First-principles data

We ran PBEsol on r2SCAN geometries on Al solute in IrO₂ (space group P4₂/mnm) (rich limits set by the pure elements or spontaneous vacancies, ignoring other compounds) (remark: the same calculation in r2SCAN missed its lab check) and found that its equilibrium activation energy for diffusion by the Ir vacancy mechanism, relative to its most stable site (Ir-rich limit) is 7.68 eV and its equilibrium activation energy for diffusion by the Ir vacancy mechanism, relative to its most stable site (O-rich limit) is 5.03 eV.